Simulation summary

When HgSnBrCl (Pm, No. 6) is calculated with r2SCAN+rVV10, the formation energy is -0.7 eV/atom. When SrPt6Ga12 (R-3m, No. 166) is calculated with r2SCAN meta-GGA, the Sr 4d partial density of states at the Fermi level per eV per Sr atom is 0.083, the Pt 5d partial density of states at the Fermi level per eV per Pt atom is 0.11, the Ga 4s partial density of states at the Fermi level per eV per Ga atom is 0.045 and the Ga 4p partial density of states at the Fermi level per eV per Ga atom is 0.14. We ran r2SCAN+rVV10 on CeTeCl (Pnma, No. 62) and found that its ⟨V_Bader⟩(Ce) is 20.7 Å³, its ⟨V_Bader⟩(Te) is 37.9 Å³ and its ⟨V_Bader⟩(Cl) is 24.0 Å³. When Sc3RuIn (Fmmm) is calculated with r2SCAN meta-GGA, the stiffness coefficient c44 is 37.8 GPa, the stiffness coefficient c55 is 20.4 GPa and the stiffness coefficient c66 is 1.4 GPa. We ran r2SCAN meta-GGA on Y3Ga4 (Cmcm, No. 63) and found that its ⟨V_Bader⟩(Y) is 17.6 Å³ and its ⟨V_Bader⟩(Ga) is 25.7 Å³. When CaPd5P2 (Immm, No. 71) is calculated with r2SCAN meta-GGA, the ⟨V_Bader⟩(Ca) is 13.5 Å³, the ⟨V_Bader⟩(Pd) is 17.5 Å³ and the ⟨V_Bader⟩(P) is 15.2 Å³. We ran r2SCAN meta-GGA on LaAg2Al5 (Immm, No. 71) and found that its average imaginary part of the interband relative permittivity (800–2500 nm) is 38. When ScCu3 (Pmmn, No. 59) is calculated with r2SCAN meta-GGA, the optical dielectric constant (real part, 633 nm) is -1.6 and the imaginary part of the dielectric constant at a wavelength of 633 nm is 13.